{"compound": "AgGeBr3", "space_group": "R3c", "method": "vdW-DF-cx", "mean atomic volume [Å3/atom]": 27.2}
{"compound": "Ra2AcBiO6", "space_group": "P21", "method": "DFT (r2SCAN)", "net magnetic moment μ [μ_B/atom]": 0.00}
{"compound": "Na2Ag2ZnTe3", "space_group": "P6_3mc, No. 186", "method": "DFT (r2SCAN)", "calculated density [g/cm3]": 5.58, "cohesive energy of the solid [eV/atom]": 2.60}
{"compound": "HgPt2I6", "space_group": "Pc", "method": "r2SCAN+rVV10", "mean atomic volume [Å3/atom]": 36.2}